Q: What does G0W0+BSE give for RbB₂NbO₆ [R-3, No. 148] (on the lattice of KB2NbO6)?
A: The binding energy of the lowest zero-momentum exciton is 1.221 eV and the refractive index at λ = 589 nm from the Bethe–Salpeter equation is 1.880.
When unstrained RbB2NbO6 (phase not stated) is measured, the refractive index is 1.777 (at 589 nm, middle principal value).

Q: What does PET-OMAD-S (machine-learned potential) give for Cu₂HgPbS₄ [I-42m, No. 121]?
A: The volume per atom is 21.6 Å³ per atom.

Task: estimate the PET-OMat-S (machine-learned potential) result for SnSi₁₁ [P-4m2, No. 115].
Answer: volume per atom 21.5 Å³ per atom

Q: What does DFT (r2SCAN) give for vanadium(III) fluoride (VF₃) [Pm-3m, No. 221]?
A: The net magnetization is 0.50 μB per atom.

Task: estimate the optPBE-vdW result for Li₂ScBO₄ [I-4, No. 82].
Answer: electron band mass 1.28 m_0

Task: estimate the SevenNet-l3i5 (machine-learned potential) result for Zn₆SnO₈ [Fm-3m, No. 225].
Answer: volume per atom 11.2 Å³ per atom

Task: estimate the DFT-PBEsol result for Pb2O3 [P21/c] (+3% uniaxial strain along [100], other dimensions held) (remark: doubtful).
Answer: average electronic part of the relative permittivity 7.521 and n_avg (long-wavelength limit, mean over directions) 2.742

Task: estimate the MACE-MPA-0 (machine-learned potential) result for Ga3B4P7 [I-4m2] (-1% biaxial strain in the (100) plane).
Answer: volume per atom 14.7 Å³ per atom